DFT results

crystal; space group; system; functional; remark; result; measured
Zr2PtNiSi4; Pm; -; revPBE; -; electronic DOS in a window of about ±0.2 eV centered on the Fermi energy 0.291 states/eV per atom; -
LiAg3; Cmmm, #65; at the lattice parameters of AuAg3; DFT (LDA); -; "electronic DOS in a window of about ±0.2 eV centered on the Fermi energy 0.306 states/eV per atom; average band velocity magnitude at E_F 10.42 10⁵ m/s"; -
CaSi2; I4_1/amd, #141; -; LAK; -; electronic DOS in a window of about ±0.2 eV centered on the Fermi energy 0.243 states/eV per atom; -
A15 Cr3Ge; -; -1% biaxial strain parallel to (001); DFT (r2SCAN); -; electronic DOS in a window of about ±0.2 eV centered on the Fermi energy 0.732 states/eV per atom; -
Sn2WCrS8; -; atomically thin sheet, biaxially strained in plane by +3%; DFT-PBEsol; doubtful: the average over energy may be far from the value at the Fermi level itself, and can even change the other way; electronic DOS in a window of about ±0.2 eV centered on the Fermi energy 0.390 states/eV per atom; -
L10 NiFe; P4/mmm, #123; -; DFT-PBE; -; "electronic DOS in a window of about ±0.2 eV centered on the Fermi energy 0.619 states/eV per atom; average band velocity magnitude at E_F 4.705 10⁵ m/s; spin polarisation in the vicinity of the Fermi level -35.26 %; max. atomic spin moment m_s 2.627 μB"; Fe0.5Ni0.5 (alloy, Fm-3m): ordered moment 2.54 μB (single crystal, for Fe, 300 K, disordered, neutron scattering)
Cr3PtN; Pm-3m; +3.6% biaxial strain in the (111) plane, other dimensions held; DFT-PBEsol; -; "electronic DOS in a window of about ±0.2 eV centered on the Fermi energy 1.313 states/eV per atom; spin polarisation in the vicinity of the Fermi level 4.14 %; max. atomic spin moment m_s 0.603 μB"; -
CrTiHfN3; Imm2, #44; (001)-plane biaxial strain: +2%, cell clamped out of plane; DFT-PBEsol; -; "electronic DOS in a window of about ±0.2 eV centered on the Fermi energy 0.355 states/eV per atom; spin polarisation in the vicinity of the Fermi level -21.30 %; max. atomic spin moment m_s 2.071 μB; E_strained − E_unstrained 14.79 meV atom⁻¹; ⟨σ_∥⟩ (tension positive) 11.87 GPa"; -